Computed values

Calculations on trigonal BiGaAsO6 (space group P-31c) with r2SCAN meta-GGA yield a field gradient Vzz (O) of -12.2 ×10²¹ V/m², a field gradient's asymmetry (O) of 0.73, a quadrupole coupling size (O) of 7.54 MHz and a highest NQR line (O) of 2.08 MHz.

With r2SCAN meta-GGA, we obtain for tetragonal Tl2EuP4O12 (space group I-4) a field gradient Vzz (Tl) of -7.35 ×10²¹ V/m², a field gradient's asymmetry (Tl) of 0.68, a field gradient Vzz (Eu) of -4.72 ×10²¹ V/m², a field gradient's asymmetry (Eu) of 0.00, a quadrupole coupling size (Eu) of 103 MHz and a highest NQR line (Eu) of 30.9 MHz.

With r2SCAN meta-GGA, we obtain for LaCoGeSi2 (space group I4mm) a field gradient Vzz (Si) of 6.38 ×10²¹ V/m² and a field gradient's asymmetry (Si) of 0.37.

With r2SCAN+rVV10, we obtain for paraelectric SbSI (space group Pnma) a field gradient Vzz (Sb) of -20.0 ×10²¹ V/m², a field gradient's asymmetry (Sb) of 0.10, a quadrupole coupling size (Sb) of 263 MHz, a highest NQR line (Sb) of 78.7 MHz, a field gradient Vzz (S) of -6.89 ×10²¹ V/m² and a field gradient's asymmetry (S) of 0.93.

With r2SCAN meta-GGA, we obtain for orthorhombic LaCe2Rh2Pd2Si4 (space group Immm) a field gradient Vzz (La) of 4.13 ×10²¹ V/m², a field gradient's asymmetry (La) of 0.30, a quadrupole coupling size (La) of 20.6 MHz, a highest NQR line (La) of 4.37 MHz, a field gradient Vzz (Rh) of -1.34 ×10²¹ V/m² and a field gradient's asymmetry (Rh) of 0.19.

Calculations on monoclinic Sr2PdSn2 (space group C2/m) with r2SCAN meta-GGA yield a field gradient Vzz (Pd) of 5.35 ×10²¹ V/m², a field gradient's asymmetry (Pd) of 0.22, a quadrupole coupling size (Pd) of 85.4 MHz and a highest NQR line (Pd) of 25.4 MHz.

With r2SCAN+U, we obtain for triclinic InPuSn2Br8 (space group P-1) a field gradient Vzz (In) of -2.69 ×10²¹ V/m², a field gradient's asymmetry (In) of 0.07, a quadrupole coupling size (In) of 50.2 MHz, a highest NQR line (In) of 8.36 MHz, a field gradient Vzz (Sn) of -11.1 ×10²¹ V/m² and a field gradient's asymmetry (Sn) of 0.19.

With r2SCAN+rVV10, we obtain for monoclinic BiCdO2Br (space group P21/m) a field gradient Vzz (Bi) of -46.0 ×10²¹ V/m², a field gradient's asymmetry (Bi) of 0.36, a quadrupole coupling size (Bi) of 469 MHz, a highest NQR line (Bi) of 77.4 MHz, a field gradient Vzz (Cd) of 9.92 ×10²¹ V/m² and a field gradient's asymmetry (Cd) of 0.39.